DFT results

1. TaN (P-6m2), free-standing 0.72 nm thick (0001) film, 5 atomic layers, both faces Ta-terminated, with 6.7 F atoms/nm² adsorbed in an ordered layer on the top face, 300 K, current along [1-100]: PBEsol + non-self-consistent spin-orbit coupling on rescaled r2SCAN geometries (remark: not checked against measurements; functionals differ widely on its moments) ballistic conductance per width (Fermi level shifted by -0.2 eV) 5.40 G₀/nm, ballistic conductance per width (Fermi level shifted by -0.1 eV) 4.93 G₀/nm, ballistic conductance per width (Fermi level shifted by +0.1 eV) 3.68 G₀/nm, ballistic conductance per width (Fermi level shifted by +0.2 eV) 2.93 G₀/nm
2. Pt2Si (I4/mmm), free-standing 1.22 nm thick (112) film, 6 atomic layers, 300 K, current along [11-1]: PBEsol on rescaled r2SCAN geometries (remark: not checked against measurements) ballistic conductance per width 8.61 G₀/nm, ballistic conductance per cross-sectional area 0.548 ×10¹⁵ S/m², ratio to the bulk's ballistic conductance per area 0.674, ratio to the bulk's conductivity (at the same constant relaxation time) 0.541
3. hafnium(III) nitride (Fm-3m), freestanding 0.65-nm-thick (111)-oriented thin film, 5 atomic layers, both faces Hf-terminated, 300 K, current along [10-1]: DFT-r2SCAN (remark: not checked against measurements; magnetic here, unlike the bulk, perhaps spuriously) ballistic conductance per width 4.48 G₀/nm, ballistic conductance per cross-sectional area 0.534 ×10¹⁵ S/m², ratio to the bulk's ballistic conductance per area 0.463, ratio to the bulk's conductivity (at the same constant relaxation time) 0.177, share of the ballistic conductance in the majority spin channel 28 %
4. cobalt metal (Fm-3m), freestanding 2.94-nm-thick (100)-oriented thin film, 17 atomic layers, 300 K, current along [001]: r2SCAN on rescaled PBEsol geometries (remark: not checked against measurements; a lower magnetic state may have been missed) ballistic conductance per width 46.5 G₀/nm, ballistic conductance per cross-sectional area 1.21 ×10¹⁵ S/m², ratio to the bulk's ballistic conductance per area 0.958, ratio to the bulk's conductivity (at the same constant relaxation time) 0.905, share of the ballistic conductance in the majority spin channel 43 %
5. iridium (Fm-3m), freestanding 3.95-nm-thick (110)-oriented thin film, 29 atomic layers, 300 K, current along [001]: RPBE on rescaled r2SCAN geometries (remark: not checked against measurements; a lower magnetic state may have been missed) ballistic conductance per width (Fermi level shifted by -0.2 eV) 61.8 G₀/nm, ballistic conductance per width (Fermi level shifted by -0.1 eV) 65.3 G₀/nm, ballistic conductance per width (Fermi level shifted by +0.1 eV) 69.3 G₀/nm, ballistic conductance per width (Fermi level shifted by +0.2 eV) 72.2 G₀/nm
6. W2N (I41/amd), free-standing 0.64 nm thick (100) film, 3 atomic layers, 300 K, current along [001]: RPBE on rescaled r2SCAN geometries (remark: not checked against measurements) ballistic conductance per width (Fermi level shifted by -0.2 eV) 3.87 G₀/nm, ballistic conductance per width (Fermi level shifted by -0.1 eV) 4.46 G₀/nm, ballistic conductance per width (Fermi level shifted by +0.1 eV) 3.84 G₀/nm, ballistic conductance per width (Fermi level shifted by +0.2 eV) 4.87 G₀/nm
7. molybdenum monophosphide (P-6m2), freestanding 1.12-nm-thick (10-10)-oriented thin film, 8 atomic layers, unlike faces with the top one P-terminated, with 9.7 O atoms/nm² adsorbed in an ordered layer on the top face, 300 K, current along [0001]: PBEsol + non-self-consistent spin-orbit coupling on rescaled r2SCAN geometries (remark: not checked against measurements) ballistic conductance per width (Fermi level shifted by -0.2 eV) 7.91 G₀/nm, ballistic conductance per width (Fermi level shifted by -0.1 eV) 7.48 G₀/nm, ballistic conductance per width (Fermi level shifted by +0.1 eV) 7.26 G₀/nm, ballistic conductance per width (Fermi level shifted by +0.2 eV) 6.92 G₀/nm
8. Pd2Al3 (P-3m1), freestanding 2.06-nm-thick (0001)-oriented thin film, 20 atomic layers, both faces Al-terminated and cut 1.02 Å above the next Pd layer, 300 K, current along [1-100]: PBEsol + non-self-consistent spin-orbit coupling on rescaled r2SCAN geometries (remark: not checked against measurements) ballistic conductance per width 14.0 G₀/nm, ballistic conductance per cross-sectional area 0.526 ×10¹⁵ S/m², ratio to the bulk's ballistic conductance per area 0.929, ratio to the bulk's conductivity (at the same constant relaxation time) 0.968
9. Pt (Fm-3m), free-standing 0.68 nm thick (111) film, 3 atomic layers, with 7.5 H atoms/nm² adsorbed in an ordered layer on the top face, 300 K, current along [1-21]: RPBE on rescaled PBEsol geometries (remark: not checked against measurements) ballistic conductance per width (Fermi level shifted by -0.2 eV) 13.6 G₀/nm, ballistic conductance per width (Fermi level shifted by -0.1 eV) 13.4 G₀/nm, ballistic conductance per width (Fermi level shifted by +0.1 eV) 13.1 G₀/nm, ballistic conductance per width (Fermi level shifted by +0.2 eV) 11.6 G₀/nm
10. cobalt monosilicide (P213), freestanding 0.76-nm-thick (111)-oriented thin film, 12 atomic layers, unlike faces with the top one Co-terminated and cut 0.71 Å above the next Si layer, with 3 Cl atoms/nm² adsorbed in an ordered layer on the top face, 300 K, current along [1-21]: RPBE on rescaled r2SCAN geometries (remark: not checked against measurements; functionals differ widely on its moments) ballistic conductance per width (Fermi level shifted by -0.2 eV) 1.91 G₀/nm, ballistic conductance per width (Fermi level shifted by -0.1 eV) 2.06 G₀/nm, ballistic conductance per width (Fermi level shifted by +0.1 eV) 3.13 G₀/nm, ballistic conductance per width (Fermi level shifted by +0.2 eV) 2.03 G₀/nm
11. copper dialuminide (I4/mcm), freestanding 1.12-nm-thick (101)-oriented thin film, 18 atomic layers, both faces Al-terminated and cut 0.34 Å above the next Cu layer, with 4.3 N atoms/nm² adsorbed in an ordered layer on the top face, 300 K, current along [1-1-1]: DFT-r2SCAN (remark: not checked against measurements; partly reconstructed from the ideal cut) ballistic conductance per width (Fermi level shifted by -0.2 eV) 6.15 G₀/nm, ballistic conductance per width (Fermi level shifted by -0.1 eV) 5.67 G₀/nm, ballistic conductance per width (Fermi level shifted by +0.1 eV) 5.66 G₀/nm, ballistic conductance per width (Fermi level shifted by +0.2 eV) 5.79 G₀/nm
12. moly disilicide (I4/mmm), freestanding 2.94-nm-thick (110)-oriented thin film, 13 atomic layers, with 5.6 F atoms/nm² adsorbed in an ordered layer on the top face, 300 K, current along [1-1-1]: RPBE on rescaled r2SCAN geometries (remark: not checked against measurements) ballistic conductance per width (Fermi level shifted by -0.2 eV) 9.52 G₀/nm, ballistic conductance per width (Fermi level shifted by -0.1 eV) 7.50 G₀/nm, ballistic conductance per width (Fermi level shifted by +0.1 eV) 7.97 G₀/nm, ballistic conductance per width (Fermi level shifted by +0.2 eV) 7.69 G₀/nm